r2SCAN+D3 predicts that ZrI3 in P63/mcm has a crystal density of 5.12 g/cm^3, a decomposition energy ΔEd (compound minus competing phases) of 6 meV atom⁻¹ and a Fermi-level density of states of 0.34 per eV per atom. As measured, it has a density of 5.18 g/cm³ (hexagonal).